{"formula": "bare W(110) slab", "case": "reaction Hf(NEtMe)4 → C12H31HfN4* + H* (by C-H scission; Hf(NEtMe)4 = tetrakis(ethylmethylamido)hafnium) at a full inhibitor layer of aniline (bound by aniline → C6H6N* + ½ H2; 2.7 per nm²), less one molecule per cell,, slab cell with a surface area of 1.48 nm²", "xc": "rev-vdW-DF2//r2SCAN+rVV10", "remark": "not checked against measurements", "reaction energy (from the separated reactants to the adsorbed products) [eV]": -1.40}
{"formula": "amorphous WO3 with 4.1 OH per nm² (a model of tungsten's native oxide), carrying the product of MoO2(acac)2 → MoO2(acac)* + acac*", "case": "reaction MoO2(acac)* + H2 → MoHO2* + Hacac, slab cell with a surface area of 1.46 nm²", "xc": "ωB97M-V//r2SCAN+rVV10", "remark": "not checked against measurements; a structure isn't fully relaxed; one patch of a glass that a learned potential made; the precursor's own reaction is doubtful", "reaction energy (from the separated reactants to the separated products) [eV]": 1.41, "desorption energy of the gaseous product [eV]": 0.48}